Relaxed structures from a DFT study of hexafluoroacetylacetone (enol) adsorbed on Si(100)-(2×1), with one F on each dimer atom

They can include metastable forms and reference structures, such as a clean host or a free molecule. Learned potentials proposed many of the starting structures, and made any amorphous part.

A slab (C5F14H18O2Si56), relaxed in r2SCAN+rVV10 with the first 32 atoms held:
95
Lattice="10.8715 0 0 0 10.8715 0 0 0 31" pbc="T T F"
H 0.805 0.805 5.004
H 6.24 0.804 5
H 1.912 1.912 5.004
H 7.35 1.914 5
H 3.523 3.523 5.004
H 8.957 3.522 5
H 4.63 4.63 5.004
H 10.068 4.632 5
H 0.804 6.24 5
H 6.241 6.241 5.004
H 7.348 7.348 5.004
H 1.914 7.35 5
H 3.522 8.957 5
H 8.959 8.959 5.004
H 4.632 10.068 5
H 10.066 10.066 5.004
Si 0 0 5.927
Si 5.436 0 5.927
Si 2.718 2.718 5.927
Si 8.154 2.718 5.927
Si 0 5.436 5.927
Si 5.436 5.436 5.927
Si 2.718 8.154 5.927
Si 8.154 8.154 5.927
Si 4.077 1.359 7.286
Si 9.513 1.359 7.286
Si 1.359 4.077 7.286
Si 6.795 4.077 7.286
Si 4.077 6.795 7.286
Si 9.513 6.795 7.286
Si 1.359 9.513 7.286
Si 6.795 9.513 7.286
Si 8.136 0.018 8.643
Si 5.454 2.7 8.643
Si 10.854 2.74 8.641
Si 8.175 5.419 8.641
Si 2.697 5.456 8.646
Si 0.021 8.133 8.646
Si 5.415 8.171 8.64
Si 2.735 10.85 8.641
Si 1.359 1.358 9.928
Si 4.076 4.078 9.935
Si 6.794 6.794 9.929
Si 9.513 9.512 9.935
Si 6.795 1.36 10.062
Si 9.529 4.093 10.064
Si 1.358 6.793 10.078
Si 4.062 9.497 10.063
Si 2.712 2.718 11.259
Si 5.434 5.442 11.261
Si 8.154 8.147 11.26
Si 0.006 10.87 11.26
Si 8.168 2.732 11.432
Si 5.423 10.858 11.431
Si 0.008 5.443 11.486
Si 2.71 8.144 11.482
Si 9.573 1.329 12.704
Si 4.02 1.39 12.703
Si 6.765 4.137 12.704
Si 6.826 9.455 12.704
Si 1.294 9.563 12.748
Si 1.429 4.022 12.752
Si 4.126 6.727 12.753
Si 9.458 6.863 12.753
Si 2.215 0.501 13.928
Si 0.503 2.215 13.938
Si 4.986 3.169 13.879
Si 3.29 4.865 13.928
Si 7.65 5.939 13.94
Si 5.935 7.652 13.931
Si 10.305 8.725 13.923
Si 8.607 10.42 13.88
F 0.375 5.806 15.345
F 2.617 0.105 15.432
F 0.104 2.588 15.444
F 5.371 2.783 15.387
F 8.022 5.539 15.446
F 5.537 8.059 15.433
F 8.224 10.802 15.389
F 3.074 5.067 15.504
F 10.525 8.509 15.499
O 2.263 7.657 15.773
H 3.343 8.748 16.534
C 0.635 6.087 16.637
C 1.712 7.192 16.776
F 1.037 4.962 17.235
F 10.363 6.461 17.218
O 3.648 9.122 17.405
C 1.991 7.587 18.116
C 2.946 8.534 18.334
H 1.459 7.147 18.945
C 3.311 9.023 19.724
F 3.121 10.343 19.818
F 4.599 8.768 19.98
F 2.57 8.424 20.662

A slab (C5F14H18O2Si56), relaxed in r2SCAN+rVV10 with the first 32 atoms held:
95
Lattice="10.8715 0 0 0 10.8715 0 0 0 31" pbc="T T F"
H 0.805 0.805 5.004
H 6.24 0.804 5
H 1.912 1.912 5.004
H 7.35 1.914 5
H 3.523 3.523 5.004
H 8.957 3.522 5
H 4.63 4.63 5.004
H 10.068 4.632 5
H 0.804 6.24 5
H 6.241 6.241 5.004
H 7.348 7.348 5.004
H 1.914 7.35 5
H 3.522 8.957 5
H 8.959 8.959 5.004
H 4.632 10.068 5
H 10.066 10.066 5.004
Si 0 0 5.927
Si 5.436 0 5.927
Si 2.718 2.718 5.927
Si 8.154 2.718 5.927
Si 0 5.436 5.927
Si 5.436 5.436 5.927
Si 2.718 8.154 5.927
Si 8.154 8.154 5.927
Si 4.077 1.359 7.286
Si 9.513 1.359 7.286
Si 1.359 4.077 7.286
Si 6.795 4.077 7.286
Si 4.077 6.795 7.286
Si 9.513 6.795 7.286
Si 1.359 9.513 7.286
Si 6.795 9.513 7.286
Si 8.133 0.029 8.64
Si 5.456 2.699 8.645
Si 10.843 2.739 8.64
Si 8.173 5.416 8.645
Si 2.707 5.455 8.644
Si 0.021 8.134 8.643
Si 5.417 8.165 8.643
Si 2.737 10.85 8.643
Si 1.348 1.359 9.919
Si 4.087 4.081 9.94
Si 6.791 6.785 9.94
Si 9.512 9.523 9.92
Si 6.798 1.366 10.074
Si 9.505 4.074 10.074
Si 1.368 6.794 10.065
Si 4.078 9.504 10.065
Si 2.697 2.727 11.236
Si 8.145 8.174 11.237
Si 5.461 5.411 11.295
Si 0.001 10.87 11.257
Si 0.004 5.437 11.446
Si 5.436 10.866 11.447
Si 8.146 2.726 11.486
Si 2.727 8.145 11.467
Si 9.57 1.302 12.729
Si 4.002 1.412 12.673
Si 1.408 4.024 12.729
Si 4.145 6.727 12.74
Si 9.459 6.869 12.674
Si 6.847 9.462 12.731
Si 1.307 9.565 12.727
Si 6.752 4.12 12.818
Si 2.222 0.506 13.915
Si 0.503 2.212 13.93
Si 4.897 3.17 13.938
Si 3.225 4.916 13.933
Si 7.702 5.973 13.942
Si 5.955 7.645 13.936
Si 10.366 8.649 13.915
Si 8.659 10.368 13.931
F 2.633 0.125 15.417
F 0.119 2.597 15.439
F 5.094 2.563 15.414
F 2.834 5.315 15.442
F 8.316 5.774 15.414
F 5.551 8.035 15.444
F 10.747 8.239 15.417
F 8.275 10.754 15.439
F 7.689 3.181 15.742
O 5.793 5.091 16.11
H 4.67 6.198 16.854
C 7.374 3.478 17.007
C 6.271 4.561 17.122
F 6.972 2.354 17.611
F 8.485 3.901 17.625
O 4.318 6.51 17.728
C 5.883 4.879 18.453
C 4.931 5.834 18.659
H 6.334 4.375 19.293
C 4.463 6.23 20.05
F 3.15 6.012 20.175
F 4.693 7.53 20.262
F 5.098 5.53 20.994

A slab (C5F14H18O2Si56), relaxed in r2SCAN+rVV10 with the first 32 atoms held:
95
Lattice="10.8715 0 0 0 10.8715 0 0 0 31" pbc="T T F"
H 0.805 0.805 5.004
H 6.24 0.804 5
H 1.912 1.912 5.004
H 7.35 1.914 5
H 3.523 3.523 5.004
H 8.957 3.522 5
H 4.63 4.63 5.004
H 10.068 4.632 5
H 0.804 6.24 5
H 6.241 6.241 5.004
H 7.348 7.348 5.004
H 1.914 7.35 5
H 3.522 8.957 5
H 8.959 8.959 5.004
H 4.632 10.068 5
H 10.066 10.066 5.004
Si 0 0 5.927
Si 5.436 0 5.927
Si 2.718 2.718 5.927
Si 8.154 2.718 5.927
Si 0 5.436 5.927
Si 5.436 5.436 5.927
Si 2.718 8.154 5.927
Si 8.154 8.154 5.927
Si 4.077 1.359 7.286
Si 9.513 1.359 7.286
Si 1.359 4.077 7.286
Si 6.795 4.077 7.286
Si 4.077 6.795 7.286
Si 9.513 6.795 7.286
Si 1.359 9.513 7.286
Si 6.795 9.513 7.286
Si 8.133 0.029 8.64
Si 5.456 2.699 8.645
Si 10.844 2.739 8.64
Si 8.173 5.416 8.645
Si 2.707 5.455 8.643
Si 0.022 8.134 8.643
Si 5.417 8.165 8.643
Si 2.738 10.85 8.643
Si 1.349 1.359 9.919
Si 4.087 4.081 9.94
Si 6.791 6.785 9.94
Si 9.513 9.523 9.919
Si 6.798 1.366 10.074
Si 9.506 4.074 10.074
Si 1.369 6.794 10.065
Si 4.078 9.504 10.065
Si 2.698 2.727 11.237
Si 8.145 8.174 11.237
Si 5.462 5.41 11.294
Si 0.002 10.87 11.257
Si 0.006 5.436 11.446
Si 5.436 10.866 11.446
Si 8.146 2.725 11.485
Si 2.728 8.144 11.468
Si 9.571 1.301 12.729
Si 4.002 1.411 12.672
Si 1.41 4.024 12.731
Si 4.146 6.726 12.74
Si 9.46 6.87 12.672
Si 6.847 9.462 12.731
Si 1.308 9.565 12.727
Si 6.753 4.119 12.816
Si 2.223 0.506 13.915
Si 0.504 2.212 13.931
Si 4.9 3.168 13.938
Si 3.229 4.915 13.935
Si 7.704 5.972 13.939
Si 5.957 7.643 13.936
Si 10.367 8.649 13.915
Si 8.66 10.368 13.931
F 2.634 0.124 15.417
F 0.119 2.596 15.44
F 5.101 2.554 15.411
F 2.841 5.315 15.445
F 8.32 5.771 15.411
F 5.556 8.03 15.446
F 10.748 8.238 15.417
F 8.276 10.753 15.44
F 7.706 3.166 15.714
O 5.806 5.069 16.107
H 4.695 6.175 16.863
C 7.406 3.462 16.984
C 6.311 4.552 17.112
F 7 2.339 17.589
F 8.526 3.874 17.591
O 4.362 6.497 17.741
C 5.958 4.888 18.449
C 5.006 5.84 18.665
H 6.435 4.399 19.283
C 4.571 6.254 20.061
F 3.265 6.021 20.226
F 4.789 7.56 20.244
F 5.241 5.58 21

A slab (C5F14H18O2Si56), relaxed in r2SCAN+rVV10 with the first 32 atoms held:
95
Lattice="10.8715 0 0 0 10.8715 0 0 0 31" pbc="T T F"
H 0.805 0.805 5.004
H 6.24 0.804 5
H 1.912 1.912 5.004
H 7.35 1.914 5
H 3.523 3.523 5.004
H 8.957 3.522 5
H 4.63 4.63 5.004
H 10.068 4.632 5
H 0.804 6.24 5
H 6.241 6.241 5.004
H 7.348 7.348 5.004
H 1.914 7.35 5
H 3.522 8.957 5
H 8.959 8.959 5.004
H 4.632 10.068 5
H 10.066 10.066 5.004
Si 0 0 5.927
Si 5.436 0 5.927
Si 2.718 2.718 5.927
Si 8.154 2.718 5.927
Si 0 5.436 5.927
Si 5.436 5.436 5.927
Si 2.718 8.154 5.927
Si 8.154 8.154 5.927
Si 4.077 1.359 7.286
Si 9.513 1.359 7.286
Si 1.359 4.077 7.286
Si 6.795 4.077 7.286
Si 4.077 6.795 7.286
Si 9.513 6.795 7.286
Si 1.359 9.513 7.286
Si 6.795 9.513 7.286
Si 8.133 0.028 8.64
Si 5.456 2.699 8.645
Si 10.844 2.739 8.64
Si 8.173 5.416 8.645
Si 2.707 5.455 8.643
Si 0.022 8.134 8.643
Si 5.417 8.165 8.643
Si 2.738 10.85 8.643
Si 1.349 1.359 9.919
Si 4.087 4.081 9.94
Si 6.792 6.785 9.94
Si 9.513 9.523 9.919
Si 6.798 1.366 10.074
Si 9.507 4.074 10.074
Si 1.369 6.794 10.065
Si 4.078 9.503 10.065
Si 2.698 2.727 11.237
Si 8.145 8.174 11.237
Si 5.462 5.41 11.294
Si 0.002 10.87 11.257
Si 0.007 5.436 11.446
Si 5.436 10.865 11.446
Si 8.147 2.725 11.485
Si 2.728 8.144 11.468
Si 9.571 1.301 12.729
Si 4.002 1.411 12.672
Si 1.411 4.024 12.731
Si 4.147 6.725 12.741
Si 9.461 6.87 12.672
Si 6.848 9.462 12.731
Si 1.308 9.564 12.727
Si 6.754 4.119 12.815
Si 2.223 0.505 13.915
Si 0.504 2.212 13.931
Si 4.901 3.167 13.938
Si 3.23 4.914 13.936
Si 7.705 5.971 13.939
Si 5.958 7.643 13.937
Si 10.367 8.649 13.915
Si 8.66 10.368 13.931
F 2.635 0.124 15.416
F 0.119 2.595 15.44
F 5.103 2.552 15.41
F 2.845 5.314 15.446
F 8.324 5.769 15.409
F 5.556 8.028 15.446
F 10.748 8.238 15.416
F 8.277 10.753 15.44
F 7.713 3.159 15.705
O 5.815 5.063 16.108
H 4.708 6.166 16.87
C 7.416 3.451 16.976
C 6.322 4.542 17.111
F 7.009 2.327 17.578
F 8.537 3.86 17.583
O 4.378 6.486 17.749
C 5.974 4.874 18.45
C 5.022 5.825 18.671
H 6.452 4.382 19.281
C 4.59 6.237 20.069
F 3.282 6.013 20.233
F 4.818 7.541 20.257
F 5.254 5.553 21.005

A slab (C5F14H18O2Si56), relaxed in r2SCAN+rVV10 with the first 32 atoms held:
95
Lattice="10.8715 0 0 0 10.8715 0 0 0 31" pbc="T T F"
H 0.805 0.805 5.004
H 6.24 0.804 5
H 1.912 1.912 5.004
H 7.35 1.914 5
H 3.523 3.523 5.004
H 8.957 3.522 5
H 4.63 4.63 5.004
H 10.068 4.632 5
H 0.804 6.24 5
H 6.241 6.241 5.004
H 7.348 7.348 5.004
H 1.914 7.35 5
H 3.522 8.957 5
H 8.959 8.959 5.004
H 4.632 10.068 5
H 10.066 10.066 5.004
Si 0 0 5.927
Si 5.436 0 5.927
Si 2.718 2.718 5.927
Si 8.154 2.718 5.927
Si 0 5.436 5.927
Si 5.436 5.436 5.927
Si 2.718 8.154 5.927
Si 8.154 8.154 5.927
Si 4.077 1.359 7.286
Si 9.513 1.359 7.286
Si 1.359 4.077 7.286
Si 6.795 4.077 7.286
Si 4.077 6.795 7.286
Si 9.513 6.795 7.286
Si 1.359 9.513 7.286
Si 6.795 9.513 7.286
Si 8.14 0.017 8.641
Si 5.46 2.698 8.641
Si 10.856 2.728 8.647
Si 8.172 5.418 8.646
Si 2.692 5.464 8.639
Si 0.022 8.136 8.645
Si 5.423 8.169 8.643
Si 2.721 10.858 8.641
Si 4.074 4.085 9.909
Si 6.807 6.803 9.947
Si 9.52 9.515 9.937
Si 1.344 1.345 9.96
Si 4.059 9.507 10.04
Si 6.806 1.355 10.063
Si 9.515 4.071 10.06
Si 1.358 6.804 10.077
Si 2.72 2.732 11.239
Si 5.425 5.439 11.245
Si 8.173 8.172 11.28
Si 10.855 10.848 11.311
Si 5.413 10.864 11.41
Si 8.175 2.704 11.46
Si 10.861 5.439 11.452
Si 2.724 8.166 11.469
Si 4.048 1.437 12.682
Si 1.43 4.044 12.706
Si 6.735 4.124 12.685
Si 4.131 6.734 12.734
Si 9.447 6.844 12.743
Si 6.794 9.444 12.685
Si 9.595 1.311 12.778
Si 1.336 9.593 12.772
Si 2.286 0.551 13.934
Si 0.55 2.261 13.942
Si 4.948 3.224 13.912
Si 3.234 4.922 13.93
Si 7.641 5.891 13.922
Si 5.938 7.632 13.938
Si 8.181 10.758 14.033
Si 10.855 8.172 14.09
F 0.996 7.116 14.765
F 7.225 0.866 14.863
O 8.779 9.773 15.203
F 2.818 0.177 15.397
F 0.167 2.742 15.42
F 5.291 2.869 15.431
F 8.015 5.314 15.368
F 5.547 8.062 15.43
F 2.903 5.232 15.462
C 9.866 8.932 15.597
F 0.181 0.099 15.86
H 9.921 6.859 16.406
C 9.356 7.78 16.414
C 10.757 9.807 16.49
F 1.029 9.188 16.779
H 7.722 9.619 16.888
C 8.303 7.856 17.245
O 7.492 8.887 17.478
F 10.153 10.146 17.631
F 6.669 6.23 17.721
F 8.742 5.66 18.017
C 7.878 6.675 18.097
F 7.792 7.044 19.382

A slab (C5F14H18O2Si56), relaxed in r2SCAN+rVV10 with the first 32 atoms held:
95
Lattice="10.8715 0 0 0 10.8715 0 0 0 31" pbc="T T F"
H 0.805 0.805 5.004
H 6.24 0.804 5
H 1.912 1.912 5.004
H 7.35 1.914 5
H 3.523 3.523 5.004
H 8.957 3.522 5
H 4.63 4.63 5.004
H 10.068 4.632 5
H 0.804 6.24 5
H 6.241 6.241 5.004
H 7.348 7.348 5.004
H 1.914 7.35 5
H 3.522 8.957 5
H 8.959 8.959 5.004
H 4.632 10.068 5
H 10.066 10.066 5.004
Si 0 0 5.927
Si 5.436 0 5.927
Si 2.718 2.718 5.927
Si 8.154 2.718 5.927
Si 0 5.436 5.927
Si 5.436 5.436 5.927
Si 2.718 8.154 5.927
Si 8.154 8.154 5.927
Si 4.077 1.359 7.286
Si 9.513 1.359 7.286
Si 1.359 4.077 7.286
Si 6.795 4.077 7.286
Si 4.077 6.795 7.286
Si 9.513 6.795 7.286
Si 1.359 9.513 7.286
Si 6.795 9.513 7.286
Si 8.129 0.02 8.641
Si 5.45 2.702 8.641
Si 10.868 2.732 8.641
Si 8.166 5.421 8.642
Si 2.696 5.454 8.644
Si 0.026 8.126 8.639
Si 5.418 8.172 8.646
Si 2.733 10.862 8.647
Si 4.069 4.075 9.937
Si 6.783 6.787 9.947
Si 9.515 9.505 9.909
Si 1.374 1.374 9.96
Si 9.53 4.083 10.04
Si 6.784 1.364 10.062
Si 1.36 6.786 10.077
Si 4.075 9.52 10.06
Si 8.164 8.151 11.245
Si 10.869 10.858 11.238
Si 2.735 2.742 11.311
Si 5.416 5.418 11.28
Si 8.176 2.727 11.409
Si 5.414 0.016 11.461
Si 10.865 5.424 11.468
Si 2.729 8.151 11.451
Si 9.541 1.282 12.681
Si 6.796 4.146 12.685
Si 4.142 6.747 12.742
Si 9.459 6.856 12.734
Si 1.288 9.546 12.706
Si 6.854 9.467 12.684
Si 3.995 1.409 12.78
Si 1.38 3.996 12.771
Si 2.168 0.457 13.941
Si 0.432 2.167 13.934
Si 7.651 5.959 13.938
Si 5.947 7.699 13.921
Si 10.355 8.668 13.929
Si 8.641 10.366 13.911
Si 5.408 2.837 14.036
Si 2.731 5.42 14.086
F 1.716 6.475 14.759
F 6.361 1.858 14.87
O 4.812 3.83 15.2
F 10.773 2.54 15.397
F 8.039 5.529 15.43
F 5.574 8.277 15.367
F 8.297 10.722 15.431
F 2.55 10.848 15.419
F 10.686 8.359 15.462
C 3.719 4.663 15.594
F 2.543 2.618 15.855
C 4.22 5.818 16.412
H 3.65 6.737 16.401
C 2.832 3.783 16.486
F 1.684 4.397 16.773
H 5.867 3.992 16.888
C 5.27 5.749 17.248
O 6.086 4.724 17.483
F 3.435 3.447 17.628
F 6.895 7.381 17.735
F 4.817 7.945 18.013
C 5.684 6.933 18.102
F 5.76 6.566 19.387
